We ran r2SCAN molecular dynamics on the recoil ejection of Si(OH) from the surface of Si0.5Ge0.5(100) with OH on each dimer's Si and H on its Ge, alternating sides along the row (Si at z_top − 2.18 Å (z_top = highest atom), Si(OH) kicked as one unit along the outward normal, bonded to the surface via 2 Si-Si and 1 Si-Ge, A = 1.22 nm², T = 0 K, 8.413 eV recoil, single trajectory) and found that its gain in potential energy (at 103.29 fs) is 6.32 eV and its gain in potential energy (at 130.29 fs) is 6.42 eV. We ran PBEsol on wurtzite-type ZnO with calcium substituted on 25% of the cation sites ((0001)-oriented film at +2% biaxial strain, single Zn36Ca12O48 special quasirandom structure) (remark: the same calculation in r2SCAN+rVV10 missed its lab check) and found that its optical permittivity perpendicular to c is 4.43 and its optical permittivity along c is 4.44. We ran binary-encounter-Bethe (BEB) theory on Hartree-Fock orbitals with an ωB97M-V threshold on gaseous SiMeF3 (name: trifluoro(methyl)silane) (remark: this method missed its lab check) and found that its peak total electron-impact ionization cross section is 7.43 Å². We ran DD-r2SCAN on S_N-H_i in GaN (N↑ − N↓ equivalent to 1 μB at q = +1 and 0 μB at q = 0, higher-lying local minimum at q = +1) (remark: one charge is never the lowest (negative U); the pair isn't bound at some charges; from an extrapolated curve; such barriers missed their lab check, and real ones can be far lower) and found that its classical capture barrier from the configuration-coordinate curves (electron capture at charge +1) is 0.21 eV. We ran r2SCAN+rVV10 on Cr adatom on freestanding h-BN monolayer with a one-ring, six-atom pore, 6 rim atoms each bonded to one H (where the adatom comes to rest) and found that its shortest Cr-H distance is 2.34 Å. When an O atom (bonded to 2 In and 1 Ga; 2.57 Å from the defect) at interstitial H (charge -1; as a hydroxyl; nearest metals Ga at 2.5 Å, In at 2.5 Å, In at 2.7 Å, In at 2.7 Å and In at 2.8 Å) in indium gallium oxide (amorphous, 1 In per 1 Ga) is calculated with LAK on r2SCAN geometries (remark: such values missed their lab check; a learned potential made the glass; it may ionize in a larger cell; metals trap two of the electrons, and in HSE06 such forms are almost never as stable as charge +1; includes a lasting rearrangement of the glass), the quadrupole coupling C_Q of ¹⁷O is 4.62 MHz. We ran r2SCAN on an O atom (bonded to 1 In and 2 Zn; 3.48 Å from the defect) at an O vacancy holding one H (charge +1; as H on metal; the missing O was bonded to 3 In; nearest metals In at 2.1 Å, In at 2.2 Å, In at 2.6 Å, Ga at 2.7 Å and Ga at 3.2 Å) in a-In–Ga–Zn–O with cation ratio In:Ga:Zn = 2:1:3 (remark: not checked against measurements; a learned potential made the glass; without the cell's charged background, about 0.2 eV higher per unit of positive charge; with the core hole its sign may differ) and found that its initial-state O 1s binding-energy shift (relative to its element's mean in the defect-free film) is -0.17 eV and its initial-state O 1s binding-energy shift (relative to the same atom without the defect) is 0.16 eV. When a Ga atom (bonded to 5 O; 3.93 Å from the defect) at an O vacancy holding one H (charge -1; as H on metal; the missing O was bonded to 1 In and 2 Ga; nearest metals Ga at 1.6 Å, In at 1.7 Å, Ga at 2.1 Å, Ga at 3.2 Å and Ga at 3.8 Å) in indium gallium oxide (amorphous, 1 In per 2 Ga) is calculated with HSE06 on r2SCAN geometries (remark: such values missed their lab check; a learned potential made the glass; metals trap two of the electrons, and in HSE06 such forms are almost never as stable as charge +1), the quadrupole coupling C_Q of ⁷¹Ga is -23.9 MHz. When the reaction In-O + CH3OH → In-OCH3 + H-O of one molecule with one In-O bond in vitreous In2O3 (at one 2.24 Å bond chosen for a low-lying TS, where the attacked In has 5 O neighbors and the leaving O has 4 In, at 97°, 101° and 135° to the bond) is calculated with r2SCAN+rVV10 (remark: this method missed its lab check on reaction energies; a learned potential made the glass; other bonds change too; the search is unsure in glasses with a metal; the molecule falls apart with no barrier), the reaction energy (from the free gas and the empty glass, negative if favourable) is 1.64 eV. When a surface Ti atom (bonded to H and 5 N; 0.1 Å above the adsorbate-free surface's top heavy atom) beside the adsorbed product of the step BH3 → BH2* + H* on clean TiN(100) surface (coverage 0.86 × 10¹⁴ cm⁻²) is calculated with r2SCAN on r2SCAN+rVV10 geometries (remark: the product may have lower forms), the Bader charge of Ti (ground state) is 1.88 e and the Bader charge of Ti (with the core hole, counting its charge) is 1.49 e. We ran rev-vdW-DF2 on the band of the bend of OH bonded to two Al (the 4th highest in wavenumber of 4 such; one mode per cell) at the reacting site after the step O-H* + Si(nPr)Cl3 → O-Si(nPr)Cl2* + HCl on hydroxylated α-Al2O3(0001), with 15.3 bridging OH per nm² (1.4 nm² cell) (remark: such values missed their lab check in r2SCAN+rVV10; the product may have lower forms; less sure, as it couples to atoms that were held) and found that its harmonic wavenumber is 781 cm-1. We ran HSE06 on Pd_Si in 4H-SiC (4H polytype, charge 0, spin 1, on the hexagonal site of Si, about Cs symmetry, nucleus: C with 3 Si at 1.86 to 1.89 Å and 1 Pd at 2.03 Å, 2.03 Å from the atom with the most spin, mean of 2 alike) (remark: the ground state is unsure) and found that its principal ¹³C hyperfine value (smallest in size) is -0.65 MHz, its principal ¹³C hyperfine value (middle in size) is 3.07 MHz, its principal ¹³C hyperfine value (largest in size) is 17.4 MHz and its core-polarization part of the isotropic ¹³C hyperfine coupling is -6.73 MHz.